According to r2SCAN on r2SCAN+rVV10 geometries, a surface Ru atom (bonded to 2 H, 6 Al and 4 Ru, and to B of the adsorbate; 0.3 Å above the adsorbate-free surface's top heavy atom) beside intact adsorbed B2H6 on bare (110) face of RuAl (coverage 1.00 per nm²) (remark: at best metastable, as a reacted form is lower) has a Bader atomic charge q(Ru) in the electronic ground state of -1.32 e and a final-state Bader charge of Ru, including the core-hole charge of -1.23 e. At the PBEsol + Landauer transport level, P_Al at the Σ7 (321)[-111] STGB in CsCl-type NiAl (3.26 solute atoms per nm²) (remark: the same calculation in r2SCAN missed its lab check on pure metals' clean boundaries; may not be converged) shows an excess specific resistance relative to the clean boundary of 0.149 fΩ m², an AR of 0.858 fΩ m², a mean electron reflection probability of 47.4 % and an area-normalized Landauer conductance of 0.5523 ×10¹⁵ S/m². At the PBE0-D3(BJ)/SMD//B3LYP-D4 with no outer waters level, the aqueous conversion of [As(C3H2O4)(OH)4]⁻ (trigonal bipyramidal, singlet, ligand bound by 1 carboxyl O) to [As(C3H3O4)(OH)5]⁻ (octahedral, singlet, ligand bound by 1 carboxyl O, protonated at carboxyl O) (balanced by liquid water; ligand, in any protonation state: malonate) (remark: not checked against measurements) shows a standard Gibbs energy change at 25 °C of 19.6 kJ/mol. According to r2SCAN + Boltzmann transport with a constant mean free path, AlLa (Cmcm) (r2SCAN structure, axes c < b < a) (remark: this method missed its lab check; the bands' parts of the mean Hall coefficient nearly cancel, so unequal scattering could change even its sign; so anisotropic that a polycrystal's value can lie far from the mean) has an apparent carrier concentration from the magnitude of the mean Hall coefficient at 295 K of 1.54 ×10²² cm⁻³ and a μH/λ at 295 K (mean free path λ in nm) of 1.15 cm²/Vs.